## tetragonal tungsten silicide (WSi2) (I4/mmm, tetragonal), C11b structure, in shear on (010) along [100], other stresses relaxed
r2SCAN results
remark: past the first instability in r2SCAN
length of the most stretched W–Si bond at 17.5% shear strain: 2.825 Å
length of the most stretched W–Si bond at 21% shear strain: 2.876 Å
length of the most stretched W–Si bond at 24.5% shear strain: 2.928 Å
length of the most stretched W–Si bond at 28% shear strain: 2.982 Å
length of the most stretched W–Si bond at 29.8% shear strain: 3.009 Å
length of the most stretched W–Si bond at 31.5% shear strain: 3.034 Å